ordered W₀.₅Mo₀.₅STe [Cm], Al_Mo, 1 of 6 replaced by rVV10 => substitution energy 2.36 eV
Cs₆OCl₄ [R3̄c], S_Cl (8-fold site), 1 of 16 replaced by PBEsol => substitution energy 2.79 eV
Pb₄SnSe₅ [C2/m], Li_Pb (site 1 of 2), 1 of 12 replaced by PBEsol => substitution energy -0.57 eV
Ta₃CN₂ [Cm], O_N (site 1 of 2), 1 of 12 replaced by LDA (remark: doubtful: it includes the strain energy of another functional's geometry) => substitution energy -1.26 eV
Hf₃O [R3̄c], Se_O, 1 of 8 replaced by LDA (remark: doubtful: it includes the strain energy of another functional's geometry) => substitution energy 6.10 eV
TiSi [Cmmm], Bi_Si, 1 of 16 replaced by PET-OMat-S (machine-learned potential) => substitution energy 2.14 eV
Li3Zr2Ir3B [R3m], S substituting for B, 1 in 4 by PBE (remark: doubtful: it includes the strain energy of another functional's geometry) => substitution energy 0.17 eV
rhombohedral FeF₃ [R3̄c], Cl_F, 1 of 24 replaced by r2SCAN (remark: not the ground state) => substitution energy 2.65 eV
Ge₆SiC [P3m1], In_Ge (site 3 of 6), 1 of 24 replaced by rev-vdW-DF2 (remark: doubtful: it includes the strain energy of another functional's geometry) => substitution energy 0.95 eV
BaSi₂ [P6/mmm], Y_Ba, 1 of 12 replaced by PBEsol => substitution energy 0.14 eV
Mo4BCP2 [P-3m1], As substituting for P, 1 in 8 by PET-MAD-S 1.6 (machine-learned potential) => substitution energy 0.79 eV
NiCuAl₅ [R3m], In_Al (site 3 of 5), 1 of 20 replaced by PET-OMat-S (machine-learned potential) => substitution energy 0.91 eV
In₂CTe [R3m], N_C, 1 of 7 replaced by PET-OMAD-S (machine-learned potential) => substitution energy -1.47 eV
InBP2 [R3m], Ge substituting for P (4-fold site), 1 in 14 by PBE => substitution energy 1.40 eV
ScAlO3 perovskite [Pnma], Y substituting for Sc, 1 in 8 by TPSS (remark: doubtful: it includes the strain energy of another functional's geometry) => substitution energy -0.09 eV
Zr2TiSnN4Cl4 [Fmm2], Sb substituting for Zr, 1 in 6 by PET-OMat-S (machine-learned potential) (remark: doubtful: it includes the strain energy of another functional's geometry) => substitution energy 5.76 eV
MnO [R3̄m], F_O, 1 of 14 replaced by PBE => substitution energy 0.76 eV
Ba₃Si₄ [P4₂/mnm], La_Ba (site 2 of 3), 1 of 12 replaced by r2SCAN => substitution energy -0.52 eV
Pb₃ZrTi₂O₉ [Cm], Cl_O (site 3 of 6), 1 of 18 replaced by LDA => substitution energy 2.93 eV
Hf₃Ru₃As₂P [P3], Pb_As (next to 3 Hf and 6 Ru), 1 of 6 replaced by PBEsol => substitution energy 2.72 eV
SnGeN2 [Ima2], Al substituting for Sn, 1 in 8 by PBEsol (remark: doubtful) => substitution energy -0.63 eV
ordered WSe₁.₂₅Te₀.₇₅ [P3m1], Sb_Te (site 2 of 3), 1 of 9 replaced by SevenNet-l3i5+D3(BJ) (machine-learned potential) => substitution energy 0.42 eV
YAl₃In₂N₆ [P3m1], O_N (site 1 of 6), 1 of 24 replaced by PBEsol => substitution energy -2.56 eV
CdSiCTe [P3m1], Ga_Si, 1 of 9 replaced by PBE+D3(BJ) (remark: doubtful: it includes the strain energy of another functional's geometry) => substitution energy -0.55 eV